{"compound": "the gas-phase abstraction RhH(CO)4 + F → Rh(CO)4 + HF", "method": "ωB97X-D3(BJ)", "length of the first reactant's rhodium–hydrogen bond undergoing reaction [Å]": 1.58, "Mayer's bond order for the reacting rhodium-hydrogen bond in the first-listed reactant": 0.78, "first reactant's Hirshfeld charge on rhodium [e]": 0.16}